CH2NH on W(110)
functional: rev-vdW-DF2
minimum adsorbate–surface C–W distance: 2.27 Å
minimum adsorbate–surface H–W distance: 2.08 Å
minimum adsorbate–surface N–W distance: 2.12 Å
d_max(C-H) within the adsorbate: 1.16 Å
C–N bond distance in the adsorbate: 1.47 Å
N–H bond distance in the adsorbate: 1.02 Å